Computed values

According to DD-r2SCAN, Os substituting for Hf in m-hafnium(IV) oxide (N↑ − N↓ equivalent to 0 μB at q = -2 and 1 μB at q = -3) (remark: a lower electronic state was found; one charge is never the lowest (negative U); the host also self-traps holes; such values missed their lab check) has a vertical emission energy if radiative (hole capture at charge -3) of 3.18 eV.